Simulation summary

r²SCAN run on La₃Ir₂Si₄ in C2/m, 193Ir Mössbauer spectrum finished: Ir isomer shift relative to Ir metal = 1.11 mm/s
r²SCAN run on V₂RhIr in Amm2, 193Ir Mössbauer spectrum finished: Ir isomer shift relative to Ir metal = 1.40 mm/s
r²SCAN run on RuIrGa₂ in P4/mmm, 193Ir Mössbauer spectrum finished: Ir isomer shift relative to Ir metal = -1.02 mm/s
r²SCAN run on LaIr₂Al₃ in Cmcm, 193Ir Mössbauer spectrum finished: Ir isomer shift relative to Ir metal = 0.38 mm/s
r²SCAN run on Ba₃ScIr₂O₉ in P-3m1, 193Ir Mössbauer spectrum finished: Ir isomer shift relative to Ir metal = -0.83 mm/s
r²SCAN run on Y₂IrGa₈ in P4/mmm, 193Ir Mössbauer spectrum finished: Ir isomer shift relative to Ir metal = 0.02 mm/s
r²SCAN run on YbIrSi in Pnma, 193Ir Mössbauer spectrum finished: Ir isomer shift relative to Ir metal = 0.52 mm/s
r²SCAN run on NbRu₂Ir in P4/mmm, 193Ir Mössbauer spectrum finished: Ir isomer shift relative to Ir metal = 1.32 mm/s
r²SCAN+rVV10 run on Cm6IrCl11 in C2/m, 193Ir Mössbauer spectrum finished: Ir isomer shift relative to Ir metal = 3.14 mm/s
r²SCAN run on YIrB in P-6m2, 193Ir Mössbauer spectrum finished: Ir isomer shift relative to Ir metal = 2.13 mm/s
r²SCAN run on YIrB4 in Pbam, 193Ir Mössbauer spectrum finished: Ir isomer shift relative to Ir metal = -0.09 mm/s
r²SCAN run on HfNbMoIr in F-43m, 193Ir Mössbauer spectrum finished: Ir isomer shift relative to Ir metal = 1.33 mm/s, Mössbauer quadrupole splitting of iridium = 0.00 mm/s